We ran DFT (r2SCAN) on a strontium–scandium defect pair (SrHf–ScHf) in o-HfO$_2$ in Pca2$_1$, no. 29 (ground-state configuration in each charge state) (remark: the pair may not be bound; not checked against measurements) and found that its relaxation volume (charge -3, Fermi level at the valence band top) is 16.8 Å³, its relaxation volume (charge -3, Fermi level at the conduction band bottom) is 11.5 Å³, its slope of the formation energy with tensile biaxial strain in the (001) plane (charge -3, Fermi level at the valence band top) is -292 meV/% and its slope of the formation energy with tensile strain under uniaxial stress along [100] (charge -3, Fermi level at the valence band top) is -25 meV/%.
When selenium at the oxygen position (SeO) in wurtzite ZnO (ground-state configuration in each charge state) is calculated with hybrid DFT (HSE06) (remark: not checked against measurements), the relaxation volume (charge +2, Fermi level at the valence band top) is 22.4 Å³, the relaxation volume (charge +2, Fermi level at the conduction band bottom) is 27.6 Å³, the slope of the formation energy with tensile biaxial strain in the (001) plane (charge +2, Fermi level at the valence band top) is -284 meV/%, the slope of the formation energy with tensile strain under uniaxial stress along [100] (charge +2, Fermi level at the valence band top, minimum over orientations) is -93 meV/% and the slope of the formation energy with tensile strain under uniaxial stress along [100] (charge +2, Fermi level at the valence band top, maximum over orientations) is -74 meV/%.
When a fluorine–fluorine defect pair (FO–FO) in theta-Al$_2$O$_3$ (ground-state configuration in each charge state) is calculated with hybrid DFT (HSE06) (remark: the pair may not be bound; not checked against measurements), the relaxation volume (charge +2, Fermi level at the valence band top) is 3.7 Å³, the relaxation volume (charge +2, Fermi level at the conduction band bottom) is 18.3 Å³, the slope of the formation energy with tensile biaxial strain in the (001) plane (charge +2, Fermi level at the valence band top) is -70 meV/% and the slope of the formation energy with tensile strain under uniaxial stress along [100] (charge +2, Fermi level at the valence band top) is 16 meV/%.
We ran DFT-PBEsol on Al on Si's site next to a vacancy of Si in 3C-SiC in F-43m (in the lowest form on its migration path) (remark: the pair may not be bound; not checked against measurements) and found that its relaxation volume (charge -1, Fermi level at the valence band top) is -6.5 Å³ and its relaxation volume (charge -1, Fermi level at the conduction band bottom) is -5.9 Å³.
We ran DFT (r2SCAN) on diffusion of interstitial phosphorus in Ru$_2$Al$_3$ in I4/mmm, no. 139 (transition state (highest barrier) for (001) in-plane diffusion, P surrounded by 3 Al and 2 Ru, host Al off its lattice positions) (remark: rough, from a coarse k-mesh) and found that its relaxation volume is 21.0 Å³.
We ran hybrid DFT (HSE06) on a zinc–indium defect pair (ZnSi–InSi) in diamond cubic Si (ground-state configuration in each charge state) and found that its relaxation volume (charge 0) is 14.4 Å³, its slope of the formation energy with tensile biaxial strain in the (001) plane (charge 0, minimum over orientations) is -136 meV/%, its slope of the formation energy with tensile biaxial strain in the (001) plane (charge 0, maximum over orientations) is -98 meV/%, its slope of the formation energy with tensile strain under uniaxial stress along [110] (charge 0, minimum over orientations) is -136 meV/% and its slope of the formation energy with tensile strain under uniaxial stress along [110] (charge 0, maximum over orientations) is 9 meV/%.
When Hg substituting for Cd at the I2 intrinsic stacking fault on (0001) in CdSe in P6$_3$mc, no. 186 (charge state 0) is calculated with r2SCAN (VASP), the relaxation volume (far from the fault) is 1.4 Å³.
We ran hybrid DFT (HSE06) on a hydrogen–yttrium defect pair (H$_{i}$–Y$_{Hf}$) in ordered Hf$_{0.5}$Zr$_{0.5}$O$_2$ in Pc, no. 7 (ordered alloy, ground-state structure in each charge state) (remark: not checked against measurements) and found that its relaxation volume (charge -2, Fermi level at the valence band top) is 9.4 Å³, its relaxation volume (charge -2, Fermi level at the conduction band bottom) is 5.9 Å³, its slope of the formation energy with tensile biaxial strain in the (001) plane (charge -2, Fermi level at the valence band top) is -89 meV/% and its slope of the formation energy with tensile strain under uniaxial stress along [100] (charge -2, Fermi level at the valence band top) is 24 meV/%.
We ran DD-r2SCAN on a lithium–zinc defect pair (Li$_{i}$–Zn$_{Ga}$) in zinc-blende GaAs (ground-state configuration in each charge state) and found that its relaxation volume (charge 0) is 6.9 Å³, its slope of the formation energy with tensile biaxial strain in the (001) plane (charge 0, minimum over orientations) is -39 meV/%, its slope of the formation energy with tensile biaxial strain in the (001) plane (charge 0, maximum over orientations) is -36 meV/%, its slope of the formation energy with tensile strain under uniaxial stress along [110] (charge 0, minimum over orientations) is -21 meV/% and its slope of the formation energy with tensile strain under uniaxial stress along [110] (charge 0, maximum over orientations) is -18 meV/%.
When silver at the zinc position (AgZn) in zinc-blende ZnS in F$\bar{4}$3m, no. 216 (ground-state configuration in each charge state) is calculated with DFT (r2SCAN) (remark: not checked against measurements), the relaxation volume (charge +1, Fermi level at the valence band top) is 7.3 Å³, the relaxation volume (charge +1, Fermi level at the conduction band bottom) is 16.6 Å³, the slope of the formation energy with tensile biaxial strain in the (001) plane (charge +1, Fermi level at the valence band top, minimum over orientations) is -50 meV/%, the slope of the formation energy with tensile biaxial strain in the (001) plane (charge +1, Fermi level at the valence band top, maximum over orientations) is -18 meV/%, the slope of the formation energy with tensile strain under uniaxial stress along [110] (charge +1, Fermi level at the valence band top, minimum over orientations) is -26 meV/% and the slope of the formation energy with tensile strain under uniaxial stress along [110] (charge +1, Fermi level at the valence band top, maximum over orientations) is -9 meV/%.
We ran DFT (r2SCAN) on a tellurium divacancy (VTe–VTe) in cubic CdTe (ground-state configuration in each charge state) (remark: not checked against measurements) and found that its relaxation volume (charge 0) is -38.3 Å³, its slope of the formation energy with tensile biaxial strain in the (001) plane (charge 0, minimum over orientations) is 46 meV/%, its slope of the formation energy with tensile biaxial strain in the (001) plane (charge 0, maximum over orientations) is 97 meV/%, its slope of the formation energy with tensile strain under uniaxial stress along [110] (charge 0, minimum over orientations) is 14 meV/% and its slope of the formation energy with tensile strain under uniaxial stress along [110] (charge 0, maximum over orientations) is 73 meV/%.
We ran DFT (r2SCAN) on a phosphorus–aluminum defect pair (PGe–AlGe) in hexagonal GeO$_2$ (ground-state configuration in each charge state) (remark: not checked against measurements) and found that its relaxation volume (charge 0) is -4.5 Å³, its slope of the formation energy with tensile biaxial strain in the (001) plane (charge 0) is 4 meV/%, its slope of the formation energy with tensile strain under uniaxial stress along [100] (charge 0, minimum over orientations) is -15 meV/% and its slope of the formation energy with tensile strain under uniaxial stress along [100] (charge 0, maximum over orientations) is 18 meV/%.
We ran DFT (r2SCAN) on lead at the zinc position (PbZn) in zinc-blende ZnSe (ground-state configuration in each charge state) (remark: not checked against measurements) and found that its relaxation volume (charge +1, Fermi level at the valence band top) is 25.2 Å³, its relaxation volume (charge +1, Fermi level at the conduction band bottom) is 35.8 Å³, its slope of the formation energy with tensile biaxial strain in the (001) plane (charge +1, Fermi level at the valence band top) is -85 meV/% and its slope of the formation energy with tensile strain under uniaxial stress along [110] (charge +1, Fermi level at the valence band top) is -43 meV/%.
We ran DFT-PBEsol on a vacancy–scandium defect pair (VCa–ScCa) in cubic CaF$_2$ (at the global minimum of its migration energy profile) (remark: not checked against measurements) and found that its relaxation volume (charge -1, Fermi level at the valence band top) is 1.9 Å³ and its relaxation volume (charge -1, Fermi level at the conduction band bottom) is -8.9 Å³.
We ran DFT (r2SCAN) on a vacancy–sulfur defect pair (VN–SN) in wurtzite AlN (ground-state configuration in each charge state) (remark: not checked against measurements) and found that its relaxation volume (charge -1, Fermi level at the valence band top) is 14.3 Å³, its relaxation volume (charge -1, Fermi level at the conduction band bottom) is 7.6 Å³, its slope of the formation energy with tensile biaxial strain in the (001) plane (charge -1, Fermi level at the valence band top) is -335 meV/%, its slope of the formation energy with tensile strain under uniaxial stress along [100] (charge -1, Fermi level at the valence band top, minimum over orientations) is -174 meV/% and its slope of the formation energy with tensile strain under uniaxial stress along [100] (charge -1, Fermi level at the valence band top, maximum over orientations) is -70 meV/%.
When interstitial F in Ti2CN in I41/amd (most stable site, F takes a site of N and pushes that atom out, F next to 6 Ti and 2 C and 1 N, one N atom moved from its own site to a site of C, host C displaced off the lattice sites) is calculated with DFT (r2SCAN) (remark: rough, from a coarse k-mesh), the relaxation volume is 10.9 Å³.